formula  system  theory  remark  result
amorphous SiO2 with 4.1×10¹⁴ OH/cm²  tris(dimethylamino)(methyl)silane adsorbed, 1.45 nm² cell  r2SCAN+rVV10  one patch of a glass that a learned potential made; the slab has a lower form  μ_cell(after adsorption) − μ_cell(before adsorption), positive for the positive end outward 0.59 e Å; vibrational zero-point term in the adsorption energy 0.10 eV; adsorption entropy ΔS_ads at 250 °C and 1 bar, harmonic approximation -237 J/(mol K)
θ-TaN(0001), with a full layer of NH in the places of the next N  H2 adsorbed, 0.89 nm² cell  r2SCAN+rVV10  -  μ_cell(after adsorption) − μ_cell(before adsorption), positive for the positive end outward 0.00 e Å; ΔWF upon adsorption 0.02 eV; vibrational zero-point term in the adsorption energy 0.05 eV; adsorption entropy ΔS_ads at 250 °C and 1 bar, harmonic approximation -71 J/(mol K)
amorphous HfO2 with 6.7 OH per nm²  (diethylamino)trimethylsilane adsorbed, 1.19 nm² cell  r2SCAN+rVV10  one patch of a glass that a learned potential made  μ_cell(after adsorption) − μ_cell(before adsorption), positive for the positive end outward 0.28 e Å; vibrational zero-point term in the adsorption energy 0.07 eV; adsorption entropy ΔS_ads at 250 °C and 1 bar, harmonic approximation -212 J/(mol K)
amorphous Si3N4, surface groups: 4.3 NH2/nm² + 4.3 NH/nm²  WCl5 adsorbed, 1.16 nm² cell  r2SCAN+rVV10  includes a surface proton's move; one patch of a glass that a learned potential made; the slab has a lower form  μ_cell(after adsorption) − μ_cell(before adsorption), positive for the positive end outward -1.19 e Å; vibrational zero-point term in the adsorption energy 0.05 eV; adsorption entropy ΔS_ads at 250 °C and 1 bar, harmonic approximation -211 J/(mol K)
bare Mo(110)  H2 adsorbed on a full inhibitor layer of hexanethiol (bound by HexSH → C6H13* + S* + ½ H2; 2.6 per nm²), 1.54 nm² cell  r2SCAN+rVV10  -  μ_cell(after adsorption) − μ_cell(before adsorption), positive for the positive end outward 0.01 e Å; ΔWF upon adsorption -0.01 eV; vibrational zero-point term in the adsorption energy 0.04 eV; adsorption entropy ΔS_ads at 250 °C and 1 bar, harmonic approximation -64 J/(mol K)
bare copper(111)  H2 adsorbed on a full inhibitor layer of ethanethiol (bound by EtSH → C2H5S* + ½ H2; 6.1 per nm²), 1.48 nm² cell  r2SCAN+rVV10  -  μ_cell(after adsorption) − μ_cell(before adsorption), positive for the positive end outward 0.00 e Å; ΔWF upon adsorption 0.01 eV; vibrational zero-point term in the adsorption energy 0.02 eV; adsorption entropy ΔS_ads at 250 °C and 1 bar, harmonic approximation -38 J/(mol K)
Cu2O(100) with 5.6 bridging OH per 100 Å² (model for the native oxide on copper)  Hf(NO3)4 adsorbed, 1.43 nm² cell  r2SCAN+rVV10  -  μ_cell(after adsorption) − μ_cell(before adsorption), positive for the positive end outward -0.60 e Å; vibrational zero-point term in the adsorption energy 0.06 eV; adsorption entropy ΔS_ads at 250 °C and 1 bar, harmonic approximation -226 J/(mol K)
amorphous Al2O3 with 7.2×10¹⁴ OH/cm²  SiCl4 adsorbed, 1.11 nm² cell  r2SCAN+rVV10  includes a surface proton's move; one patch of a glass that a learned potential made; the slab has a lower form  μ_cell(after adsorption) − μ_cell(before adsorption), positive for the positive end outward -0.43 e Å; vibrational zero-point term in the adsorption energy 0.08 eV; adsorption entropy ΔS_ads at 250 °C and 1 bar, harmonic approximation -171 J/(mol K)
clean (100) surface of TiN  butylsilane adsorbed, 1.16 nm² cell  r2SCAN+rVV10  -  μ_cell(after adsorption) − μ_cell(before adsorption), positive for the positive end outward -0.05 e Å; ΔWF upon adsorption 0.04 eV; vibrational zero-point term in the adsorption energy 0.04 eV; adsorption entropy ΔS_ads at 250 °C and 1 bar, harmonic approximation -217 J/(mol K)
bare platinum(111)  RuO4 adsorbed, 1.07 nm² cell  r2SCAN+rVV10  a structure isn't fully relaxed  μ_cell(after adsorption) − μ_cell(before adsorption), positive for the positive end outward -0.17 e Å; ΔWF upon adsorption 0.29 eV; vibrational zero-point term in the adsorption energy -0.01 eV; adsorption entropy ΔS_ads at 250 °C and 1 bar, harmonic approximation -159 J/(mol K)
bare W(110)  H2O adsorbed on a full inhibitor layer of benzaldehyde (bound by benzaldehyde → C7H5O* + ½ H2; 2.0 per nm²), 1.48 nm² cell  r2SCAN+rVV10  includes a rearrangement of the surface  μ_cell(after adsorption) − μ_cell(before adsorption), positive for the positive end outward 0.13 e Å; ΔWF upon adsorption -0.16 eV; vibrational zero-point term in the adsorption energy 0.10 eV; adsorption entropy ΔS_ads at 250 °C and 1 bar, harmonic approximation -150 J/(mol K)
AlN(0001), with NH2 on three in four of the top Al atoms and NH3 on the rest  Hf(NO3)4 adsorbed, 1.00 nm² cell  r2SCAN+rVV10  the adsorbed molecule has a nearly broken bond; the polar slab has an unscreened field  μ_cell(after adsorption) − μ_cell(before adsorption), positive for the positive end outward -1.77 e Å; vibrational zero-point term in the adsorption energy 0.12 eV; adsorption entropy ΔS_ads at 250 °C and 1 bar, harmonic approximation -230 J/(mol K)
bare cobalt(0001)  aniline adsorbed, 0.84 nm² cell  r2SCAN+rVV10  -  μ_cell(after adsorption) − μ_cell(before adsorption), positive for the positive end outward 0.87 e Å; ΔWF upon adsorption -1.87 eV; vibrational zero-point term in the adsorption energy -0.05 eV; adsorption entropy ΔS_ads at 250 °C and 1 bar, harmonic approximation -203 J/(mol K)
bare (100)-oriented Ge surface reconstructed into a p(2×2) pattern of tilted dimers  B2H6 adsorbed, 1.28 nm² cell  r2SCAN+rVV10  -  μ_cell(after adsorption) − μ_cell(before adsorption), positive for the positive end outward 0.15 e Å; vibrational zero-point term in the adsorption energy 0.00 eV; adsorption entropy ΔS_ads at 250 °C and 1 bar, harmonic approximation -122 J/(mol K)
bare Ru(0001)  WCl5 adsorbed, 1.01 nm² cell  r2SCAN+rVV10  -  μ_cell(after adsorption) − μ_cell(before adsorption), positive for the positive end outward -0.26 e Å; ΔWF upon adsorption 0.40 eV; vibrational zero-point term in the adsorption energy 0.02 eV; adsorption entropy ΔS_ads at 250 °C and 1 bar, harmonic approximation -205 J/(mol K)
H–Si(110) (every top-layer Si singly H-terminated)  (dimethylamino)trimethylsilane adsorbed, 1.25 nm² cell  r2SCAN+rVV10  -  μ_cell(after adsorption) − μ_cell(before adsorption), positive for the positive end outward 0.12 e Å; vibrational zero-point term in the adsorption energy 0.01 eV; adsorption entropy ΔS_ads at 250 °C and 1 bar, harmonic approximation -166 J/(mol K)
disordered RuO2 layer on Ru(0001), with 3.8 OH per nm² (a model of ruthenium's native oxide)  butylphosphonic acid adsorbed, 1.57 nm² cell  r2SCAN+rVV10  a lower, reacted state exists; one patch of a glass that a learned potential made  μ_cell(after adsorption) − μ_cell(before adsorption), positive for the positive end outward 0.34 e Å; ΔWF upon adsorption -0.38 eV; vibrational zero-point term in the adsorption energy 0.06 eV; adsorption entropy ΔS_ads at 250 °C and 1 bar, harmonic approximation -243 J/(mol K)